Simulation summary

YFe2SiC (space group Cmcm) by r2SCAN+rVV10 → maximum on-site magnetic moment 1.82 Bohr magnetons, magnetisation μ0M 0.00 T, spin polarization ratio at the Fermi energy (absolute value) 0.00 %, energy advantage of parallel spin alignment over the best alternative arrangement -112 meV per magnetic atom
Bi5Fe2O12 (space group C2/m) by r2SCAN+rVV10 → maximum on-site magnetic moment 3.41 Bohr magnetons, magnetisation μ0M 0.00 T, spin polarization ratio at the Fermi energy (absolute value) 0.00 %, energy advantage of parallel spin alignment over the best alternative arrangement -17 meV per magnetic atom